Calculated properties

BaZr$_5$O$_{11}$ (space group No. 14) was studied in HSE06, on the structure from r2SCANh, of the electrons alone, at long wavelengths, where its n$_{HSE06}$ equals 1.955 and its HSE06 birefringence equals 0.042.

2H-silver iron oxide was studied in HSE06, on the structure from r2SCAN+U, of the electrons alone, at long wavelengths, where its n$_{HSE06}$ equals 2.474 and its HSE06 birefringence equals 0.132.

Within HSE06, on the structure from r2SCAN, of the electrons alone, at long wavelengths, Au$_8$GeS$_6$ (space group No. 33) is found to have a n$_{HSE06}$ of 2.814 and a HSE06 birefringence of 0.191.

chalcopyrite MgSnAs2 (space group I-42d) was studied in HSE06, on the structure from r2SCAN+rVV10, of the electrons alone, at long wavelengths, where its n$_{HSE06}$ equals 3.038 and its HSE06 birefringence equals 0.109.

Within HSE06, on the structure from r2SCAN+rVV10, of the electrons alone, at long wavelengths, CuMnInSe$_3$ (space group No. 8) is found to have a n$_{HSE06}$ of 2.644 and a HSE06 birefringence of 0.050.

Within HSE06, on the structure from HSEsol, of the electrons alone, at long wavelengths, AgIn$_3$Sb$_2$Te$_2$ (space group No. 115) is found to have a n$_{HSE06}$ of 3.302 and a HSE06 birefringence of 0.058.

Within HSE06, on the structure from r2SCAN+U, of the electrons alone, at long wavelengths, CaFe3Ti4O12 (space group Im-3) is found to have a n$_{HSE06}$ of 2.404 and a HSE06 birefringence of 0.000.

Within HSE06, on the structure from r2SCAN, of the electrons alone, at long wavelengths, silver metagermanate (space group No. 19) is found to have a n$_{HSE06}$ of 2.080 and a HSE06 birefringence of 0.029.

Within HSE06, on the structure from r2SCANh, of the electrons alone, at long wavelengths, Sr$_6$CdHf(BO$_3$)$_6$ (space group No. 148) is found to have a n$_{HSE06}$ of 1.735 and a HSE06 birefringence of 0.032.

Within HSE06, on the structure from r2SCAN, of the electrons alone, at long wavelengths, Ba$_3$Lu$_4$O$_9$ (space group No. 146) is found to have a n$_{HSE06}$ of 1.940 and a HSE06 birefringence of 0.024.

Within HSE06, on the structure from r2SCANh, of the electrons alone, at long wavelengths, Tl$_2$SnO$_3$ (space group No. 62) is found to have a n$_{HSE06}$ of 2.485 and a HSE06 birefringence of 0.386.

Ca$_3$Sn$_2$O$_7$ (space group No. 36) was studied in HSE06, on the structure from r2SCANh, of the electrons alone, at long wavelengths, where its n$_{HSE06}$ equals 1.884 and its HSE06 birefringence equals 0.014.